Calculated properties

With HSE06, we obtain for interstitial O atom in the vicinity of the a-Al2O3/a-InGa3Zn2O8 interface (2.9 Å into the amorphous Al2O3 from interface 2, bonded to 2 O at charge +2, bonded to 3 Al at charge -2) (remark: one site in one model) a net spin magnetic moment in charge state 0 of 0.00 μ_B, an O–O bond length, the shortest bond of the O atom, in charge state 0 of 1.459 Å and an atomic charge of O in the intrinsic atomic orbital basis, charge state 0 of -0.45 e. With HSE06, we obtain for an O vacancy near the interface of monoclinic-phase HfO2(001) on an amorphous SiO2 layer (2.0 Å into the amorphous SiO2 from interface 1, at a site bonded to 2 Si) (remark: one site in one model) a net spin magnetic moment in charge state +2 of 0.00 μ_B and a minimum Si–Si distance across the vacancy (q = +2) of 4.66 Å. With HSE06, we obtain for S-substitutional Sn in freestanding ML 1T-HfS2 (remark: such sites, shapes and spins missed their lab check) a N_↑ − N_↓ (q = +2) of 0.0 μ_B, a shortest Sn–S bond length, charge state +2 of 2.70 Å, a net Bader charge of Sn in the +2 charge state of 0.48 e, a N_↑ − N_↓ (q = 0) of 2 μ_B, a shortest Sn–Hf bond length, charge state 0 of 3.14 Å and a net Bader charge of Sn in the 0 charge state of -0.32 e. Calculations on an O vacancy with added NH near the interface of amorphous HfO2 on amorphous InGaZn4O7 (0.6 Å into the amorphous InGaZn4O7 from interface 1) with HSE06 (remark: one site in one model; the passivant doesn't stay bonded at the defect) yield a net spin magnetic moment in charge state +3 of 1 μ_B and a Hirshfeld spin on the main spin-bearing atom, N, q = +3 of 0.67 μ_B. Calculations on single Bi atom on S-deficient freestanding monolayer 1T-PtS2, one S atom removed from the top surface (at the transition state for passing through) with r²SCAN+rVV10 yield a M_tot of 1 μ_B. With RPBE-D3(0) on r²SCAN+rVV10 geometries, we obtain for one B atom on free-standing monolayer h-BN with a divacancy (at the transition state for passing through) (remark: changing places with one of the sheet's atoms may be far easier) a net spin magnetisation of 1 μ_B. With HSE06, we obtain for a C dangling bond (backed by three Si) near the interface of SiO2 on 4H-SiC(1-100) (0.4 Å into the 4H-SiC from interface 1) (remark: one site in one model) a net spin magnetic moment in charge state 0 of 1 μ_B, a C–Si bond length, the shortest bond of the C atom, in charge state 0 of 1.843 Å, an atomic charge of C in the intrinsic atomic orbital basis, charge state 0 of -0.83 e and a Hirshfeld spin on the main spin-bearing atom, C, q = 0 of 0.62 μ_B. With HSE06, we obtain for a Si dangling bond (backed by three Si, a centre of the Pb family) near the interface of SiO2 on Si(001) under 1.5% biaxial compression (0.9 Å into the Si from interface 1) (remark: one site in one model) a net spin magnetic moment in charge state +1 of 0.00 μ_B, a Si–Si bond length, the shortest bond of the Si atom, in charge state +1 of 2.27 Å and an atomic charge of Si in the intrinsic atomic orbital basis, charge state +1 of 0.15 e. With HSE06, we obtain for a near-interfacial V_Si center in a Si4O5N2-on-Si(001) stack (8.9 Å into the Si from interface 2, at a site bonded to 4 Si) (remark: one site in one model) a net spin magnetic moment in charge state +1 of 1 μ_B, a minimum Si–Si distance across the vacancy (q = +1) of 3.59 Å and a Hirshfeld spin on the main spin-bearing atom, Si, q = +1 of 0.38 μ_B. Calculations on the W_Se–V_Se complex with the vacancy across the layer in free-standing monolayer 2H-WSe2 with HSE06 (remark: such sites, shapes and spins missed their lab check) yield a N_↑ − N_↓ (q = +2) of 0.0 μ_B, a N_↑ − N_↓ (q = +1) of 1 μ_B, a N_↑ − N_↓ (q = 0) of 0.0 μ_B and a N_↑ − N_↓ (q = -1) of 1 μ_B. With HSE06, we obtain for Cl_S in the top S plane paired with the nearest-site Cl_S in the bottom plane of free-standing ML 2H-MoS2 (remark: the spin is unsure; may be a broken-symmetry spin state; such sites, shapes and spins missed their lab check) a N_↑ − N_↓ (q = -1) of 1 μ_B. With HSE06, we obtain for Si atom occupying the B lattice site of a freestanding h-BN single layer (remark: such sites, shapes and spins missed their lab check) a N_↑ − N_↓ (q = +1) of 0.0 μ_B, a shortest Si–N bond length, charge state +1 of 1.62 Å, a net Bader charge of Si in the +1 charge state of 3.10 e, a N_↑ − N_↓ (q = 0) of 1 μ_B, a shortest Si–N bond length, charge state 0 of 1.70 Å and a net Bader charge of Si in the 0 charge state of 2.38 e. Calculations on O on Cl's site in free-standing monolayer BiOCl with HSE06 (remark: such sites, shapes and spins missed their lab check) yield a N_↑ − N_↓ (q = +2) of 1 μ_B, a N_↑ − N_↓ (q = +1) of 0.0 μ_B, a N_↑ − N_↓ (q = 0) of 1 μ_B and a N_↑ − N_↓ (q = -1) of 0.0 μ_B. Calculations on an O vacancy with added 2 F near the interface of amorphous Al2O3 on amorphous InGaZnO4 (1.2 Å into the amorphous Al2O3 from interface 1) with HSE06 (remark: one site in one model) yield a net spin magnetic moment in charge state 0 of 0.00 μ_B. Calculations on an N vacancy near the interface of Si3N4 on the polar faces of GaN (5.3 Å into the amorphous Si3N4 from interface 2, the N face, (000-1), of GaN against Si3N4, at a site bonded to 3 Si) with HSE06 (remark: one site in one model) yield a net spin magnetic moment in charge state 0 of 1 μ_B, a minimum Si–Si distance across the vacancy (q = 0) of 2.33 Å and a Hirshfeld spin on the main spin-bearing atom, Si, q = 0 of 0.40 μ_B. Calculations on O vacancy in the vicinity of the a-InGaZnO4/a-SiO2 interface (model no. 2) (1.2 Å into the amorphous InGaZnO4 from interface 1, at a site bonded to 1 In + 2 Zn) with HSE06 (remark: one site in one model; the defect moves or rebonds away from this site) yield a net spin magnetic moment in charge state +2 of 0.00 μ_B and a shortest distance between neighboring atoms across the vacancy, Zn-In, charge state +2 of 3.10 Å. With r²SCAN+rVV10, we obtain for NO (one molecule) on hexagonal bilayer SiO2 (free-standing, no defects) (in its physisorption well on the way in) a net spin magnetisation of 1 μ_B. Calculations on V_N near the interface of coherently strained Al0.25Ga0.75N on GaN(0001) (1.6 Å into the Al0.25Ga0.75N from interface 2, the N face, (000-1), of GaN against Al0.25Ga0.75N, at a site bonded to 1 Al + 3 Ga) with HSE06 (remark: one site in one model) yield a net spin magnetic moment in charge state +3 of 0.00 μ_B and a minimum Ga–Ga distance across the vacancy (q = +3) of 3.91 Å. With HSE06, we obtain for free-standing GaSe monolayer with an F adatom (remark: the same atoms are lower as another defect; such sites, shapes and spins missed their lab check) a N_↑ − N_↓ (q = +1) of 0.0 μ_B, a shortest F–Ga bond length, charge state +1 of 1.76 Å, a vertical height of F above the outermost atomic layer of the monolayer, charge state +1 of 2.32 Å, a net Bader charge of F in the +1 charge state of -0.74 e, a N_↑ − N_↓ (q = 0) of 1 μ_B and a shortest F–Ga bond length, charge state 0 of 1.77 Å. Calculations on C on S's site in free-standing monolayer 1T-SnS2 with HSE06 (remark: such sites, shapes and spins missed their lab check) yield a N_↑ − N_↓ (q = +1) of 1 μ_B, a shortest C–S bond length, charge state +1 of 1.81 Å, a net Bader charge of C in the +1 charge state of -0.80 e, a N_↑ − N_↓ (q = 0) of 0.0 μ_B, a shortest C–S bond length, charge state 0 of 1.87 Å and a net Bader charge of C in the 0 charge state of -1.02 e. Calculations on Al on In's site with added H near the interface of amorphous HfO2 on amorphous In3GaZn2O8 (1.5 Å into the amorphous In3GaZn2O8 from interface 1) with HSE06 (remark: one site in one model) yield a net spin magnetic moment in charge state 0 of 1 μ_B and a Hirshfeld spin on the main spin-bearing atom, O, q = 0 of 0.35 μ_B. With HSE06, we obtain for vacant O site near the boundary between non-crystalline HfO2 and non-crystalline Al2O3 (0.3 Å into the amorphous Al2O3 from interface 2, at a site bonded to 1 Al + 2 Hf) (remark: one site in one model) a net spin magnetic moment in charge state +1 of 1 μ_B, a shortest distance between neighboring atoms across the vacancy, Al-Hf, charge state +1 of 3.27 Å and a Hirshfeld spin on the main spin-bearing atom, Hf, q = +1 of 0.31 μ_B. Calculations on vacant O site near the boundary between non-crystalline HfO2 and non-crystalline InGaZnO4 (0.8 Å into the amorphous HfO2 from interface 1, at a site bonded to 1 Ga + 2 Hf + 1 Zn) with HSE06 (remark: one site in one model) yield a net spin magnetic moment in charge state +1 of 1 μ_B, a shortest distance between neighboring atoms across the vacancy, Ga-Zn, charge state +1 of 2.87 Å and a Hirshfeld spin on the main spin-bearing atom, Ga, q = +1 of 0.42 μ_B. Calculations on an N dangling bond (backed by two Si) with O in place of the N near the interface of nitrided SiO2 on Si0.75Ge0.25(110) strained to Si (0.2 Å into the Si0.75Ge0.25 from interface 2) with HSE06 (remark: one site in one model) yield a net spin magnetic moment in charge state 0 of 0.00 μ_B, an O–Si bond length, the shortest bond of the O atom, in charge state 0 of 1.605 Å and an atomic charge of O in the intrinsic atomic orbital basis, charge state 0 of -0.90 e.